Calculated properties

Calculations on BaZnSnF6 (space group P3) with DFT (r2SCAN) yield a hole effective mass in the ab plane of 4.0 m₀ and a hole effective mass along the c axis of 3.2 m₀.

With r²SCAN+rVV10, we obtain for KCmSiSe4 (space group P21) a b-axis hole mass mh,b of 0.56 m₀, a hole effective mass at 20 degrees from the crystallographic a direction of 10 m₀ and a hole effective mass mh* at 5° to the [101] axis of 20 m₀.

Calculations on LiSrCuF6 (space group P312, no. 149) with DFT (r2SCAN) yield a hole effective mass in the ab plane of 9.8 m₀ and a hole effective mass along the c axis of 12 m₀.

Calculations on FeSe2O5 (space group Pbcn) with r²SCAN+U yield a hole effective mass along the c axis of 28 m₀.

Calculations on Rb2UTaS6 (space group R-3m, no. 166) with r²SCAN+rVV10 yield a hole effective mass in the ab plane of 0.99 m₀ and a hole effective mass along the c axis of 1.0 m₀.

Calculations on Ba2PmAg5S6 (space group C2/m) with DFT (r2SCAN) yield a b-axis hole mass mh,b of 0.59 m₀, a hole effective mass mh* at 19° to the [10−1] axis of 1.5 m₀ and a hole effective mass mh* at 7° to the [101] axis of 2.5 m₀.

Calculations on NaTbSiS4 (space group P21/m) with DFT (r2SCAN) yield a b-axis hole mass mh,b of 0.41 m₀, a hole mass 6° off the ab-plane normal of 2.7 m₀ and a hole effective mass at 6 degrees from the crystallographic a direction of 3.8 m₀.

With r²SCAN+rVV10, we obtain for Tl2SrUS4 (space group P2/m, no. 10) a b-axis hole mass mh,b of 0.92 m₀ and a mh* along a of 12 m₀.

With DFT (r2SCAN), we obtain for Np(OH)2Cl (space group P2_1/m, no. 11) a hole effective mass at 6 degrees from the crystallographic a direction of 48 m₀.

With r²SCAN+rVV10, we obtain for K3Ba2UTe6 (space group C2/m, no. 12) a hole effective mass at 3 degrees from the crystallographic a direction of 1.2 m₀, a b-axis hole mass mh,b of 1.8 m₀ and a hole mass 3° off the ab-plane normal of 5.0 m₀.

Calculations on K2VSe2S (space group P-1, no. 2) with r²SCAN+rVV10 yield a hole effective mass at 4 degrees from the crystallographic a direction of 3.1 m₀, a hole effective mass mh* at 18° to the [01−1] axis of 16 m₀ and a hole effective mass mh* at 11° to the [1−1−1] axis of 22 m₀.

Calculations on Ba3SrNb2O9 (space group P-3m1) with DFT (r2SCAN) yield a hole effective mass in the ab plane of 2.6 m₀ and a hole effective mass along the c axis of 9.1 m₀.

With r²SCAN+U+rVV10, we obtain for Na5CrCl8 (space group Cmmm) a mh* along a of 7.7 m₀, a hole effective mass along the c axis of 28 m₀ and a b-axis hole mass mh,b of 34 m₀.

With r²SCAN+rVV10, we obtain for NaLi2PuBr8 (space group P-1, no. 2) a hole effective mass at 11° from the b axis of 2.5 m₀, a hole mass 6° off the ab-plane normal of 7.6 m₀ and a valence-band hole effective mass at an angle of 11° to the reciprocal axis a* of 23 m₀.

Calculations on Li2FeTiO4 (space group Cc) with r²SCAN+U yield a valence-band hole effective mass at an angle of 14° to the reciprocal axis a* of 17 m₀, a hole mass 14° off the c-axis of 38 m₀ and a b-axis hole mass mh,b of 48 m₀.

Calculations on FeP4O12 (space group Pnma, no. 62) with r²SCAN+U yield a mh* along a of 6.2 m₀, a hole effective mass along the c axis of 20 m₀ and a b-axis hole mass mh,b of 21 m₀.

Calculations on Y3In3ZrSe8 (space group R-3m, no. 166) with r²SCAN+rVV10 yield a hole effective mass in the ab plane of 0.41 m₀ and a hole effective mass along the c axis of 0.13 m₀.

With r²SCAN+rVV10, we obtain for RbPuGeS4 (space group P-1, no. 2) a mh* (10° from b*) of 14 m₀ and a hole effective mass at 10 degrees from the crystallographic a direction of 48 m₀.

Calculations on Cs3GeCl7 (space group P4/mbm, no. 127) with r²SCAN+rVV10 yield a hole effective mass in the ab plane of 4.9 m₀ and a hole effective mass along the c axis of 3.3 m₀.

Calculations on Zn2NiF6 (space group C2/m, no. 12) with r²SCAN+U yield a b-axis hole mass mh,b of 1.9 m₀, a hole mass 25° off the ab-plane normal of 6.7 m₀ and a hole effective mass along [10−1] of 18 m₀.

With r²SCAN+rVV10, we obtain for CuScSnTe3 (space group Pnma, no. 62) a b-axis hole mass mh,b of 0.27 m₀, a hole effective mass along the c axis of 0.80 m₀ and a mh* along a of 0.91 m₀.

With r²SCAN+rVV10, we obtain for Tl3Ca2UTe6 (space group C2/m, no. 12) a hole mass 7° off the ab-plane normal of 0.59 m₀, a b-axis hole mass mh,b of 0.61 m₀ and a hole effective mass at 7 degrees from the crystallographic a direction of 1.2 m₀.

Calculations on Rb3Eu(BO3)2 (space group Pnnm) with DFT (r2SCAN) yield a hole effective mass along the c axis of 1.4 m₀, a b-axis hole mass mh,b of 2.5 m₀ and a mh* along a of 35 m₀.

With DFT (r2SCAN), we obtain for K2B2Se3O10 (space group Pnma, no. 62) a hole effective mass along the c axis of 4.1 m₀ and a b-axis hole mass mh,b of 8.2 m₀.